DFT results

## La-Al-Sn compound La₃Al₂Sn₃ (Cmcm)
r²SCAN results
electronic density of states at the Fermi level N(E_F): 0.47 per eV per atom

## Mg-Pt-Au compound MgPt₂Au (I4/mmm)
r²SCAN results
ħω_p: 5.86 eV
rms electron group velocity at E_F: 7.36 ×10⁵ m/s
bulk resistivity × electron mean free path: 11.0 ×10⁻¹⁶ Ω m²
ħω_p,min: 5.85 eV
Drude plasma energy (maximum over directions): 5.87 eV
product of resistivity and electron mean free path along the most favourable axis: 10.9 ×10⁻¹⁶ Ω m²

## rubidium potassium silver fluoride Rb₃K₄AgF₈ (C2/m)
r²SCAN results
V/N: 20 Å³/atom

## Sc-Rh-Zn compound Sc₆Rh₂Zn (Immm)
r²SCAN results
CIELAB lightness L*: 79
a* value: 1
CIE b*: 5
C* value in CIELAB color space: 5

## Al₂MgO₁₂P₃ (Cc)
r²SCAN results
Al 3p orbital occupancy per atom: 0.7
band center ε_3p − E_F of occupied Al states: -4.63 eV
P 3p orbital occupancy per atom: 1.0
band center ε_3p − E_F of occupied P states: -5.07 eV
O 2p orbital occupancy per atom: 5.1
band center ε_2p − E_F of occupied O states: -2.75 eV

## Ni-Pd compound Ni₅Pd (Pmmn)
r²SCAN results
EFG tensor eigenvalue V_zz for Pd: -0.71 ×10²¹ V/m²
Pd-site field-gradient asymmetry parameter: 0.79
magnitude of the Pd quadrupole coupling constant: 11.3 MHz
Pd NQR frequency ν_NQR (highest line): 3.09 MHz

## C₁₀H₉NO₆ (P1̄)
r2SCAN+rVV10 shifted to the HSE06 gap results
refractive index at 589 nm for light polarized at 32° to a: 1.49
refractive index at 589 nm nearly normal to the ac plane: 1.91
n (λ = 589 nm, E at 27° to c): 1.97

## PrRbSSe (R3m)
r2SCAN+rVV10 results
effective hole mass parallel to the ab plane: 0.63 m_e
hole effective mass along the c axis: 3.5 m_e

## barium aluminum chromium telluride Ba₂AlCrTe₅ (Cmc2₁)
r2SCAN+rVV10 results
hydrostatic pressure coefficient of the energy gap: 19.7 meV/GPa
theoretical slope of E_g versus the natural logarithm of volume: -0.64 eV
theoretical volume deformation potential of the minimum direct band gap: -0.43 eV
slope of ln(magnetic moment) vs. ln(volume): 0.35
bulk modulus of elasticity: 32.7 GPa

## lanthanum iridium silver carbide La₂IrAgC (P4/mmm)
r²SCAN results
hyperbolic bandwidth: 0.00 eV
average interband dielectric loss factor ε″ over the 800–2500 nm band: 21

## Ag-Au-In compound Ag₄Au₄In (I4/mmm)
r²SCAN results
average interband dielectric loss factor ε″ over the 800–2500 nm band: 35

## GaPS₃Se (P1)
r2SCAN shifted to the HSE06 gap results
n (λ = 589 nm, E at 20° to c): 2.43
589 nm refractive index along an indicatrix axis inclined at 37° to b: 2.50
refractive index at 589 nm for light polarized at 37° to a: 2.53

## potassium lithium cerium sulfide KLiCeS₃ (P2₁/m)
r2SCAN+rVV10 results
shear modulus G: 17.7 GPa
Young's modulus E: 44.3 GPa
Poisson's ratio: 0.25
crystal density: 3.07 g/cc
bulk modulus of elasticity: 27.6 GPa
elastic anisotropy (universal index): 1.2

## barium magnesium cobalt fluoride BaMgCo₂F₈ (P1̄)
HSE06 results
theoretical lowest direct bandgap: 4.86 eV

## Y-Ni-Cu-Ga compound Y₂Ni₃CuGa₄ (P4̄m2)
r²SCAN results
Fermi-level DOS projected onto Y 4d orbitals (per eV per Y atom): 0.83
Fermi-level DOS projected onto Ni 3d orbitals (per eV per Ni atom): 0.63
Fermi-level DOS projected onto Cu 3d orbitals (per eV per Cu atom): 0.14
Fermi-level DOS projected onto Ga 4s orbitals (per eV per Ga atom): 0.049
Fermi-level DOS projected onto Ga 4p orbitals (per eV per Ga atom): 0.49

## sodium cerium yttrium telluride Na₂CeYTe₄ (P2/m)
HSE06 results
theoretical lowest direct bandgap: 1.95 eV

## YNi4ZnAl2 (R-3m)
r²SCAN results
EFG tensor eigenvalue V_zz for Al: 2.10 ×10²¹ V/m²
Al-site field-gradient asymmetry parameter: 0.00
magnitude of the Al quadrupole coupling constant: 7.44 MHz
Al NQR frequency ν_NQR (highest line): 2.23 MHz

## CaRhCuSi2 (I-4m2)
r²SCAN results
average interband dielectric loss factor ε″ over the 800–2500 nm band: 37

## Co-Pt-Ga compound Co₄PtGa₅ (P4/mmm)
r²SCAN results
bulk modulus: 187 GPa

## B₂C₂Nd (P4/mbm)
r²SCAN results
small-sphere absorption in water over the 400–700 nm range: 21 μm²/μm³
small-sphere absorption in water over the 700–1350 nm range: 19 μm²/μm³

## Sc-Mg-Pd compound Sc₃MgPd₁₂ (P4/mmm)
r²SCAN results
E_f: -0.8 eV/atom

## lanthanum iridium indium silicide La₃IrIn₃Si₂ (P6̄2m)
r²SCAN results
interband contribution to ε_2 at 3 eV: 20
interband contribution to ε_2 at 5 eV: 7.6

## C₈H₁₀K₂O₁₀ (P2₁/c)
r2SCAN+rVV10 results
theoretical band gap: 4.9 eV

## Li₄NiO₆Sb (C2)
r2SCAN+U results
average spin moment per Ni atom including induced moments: 1 μB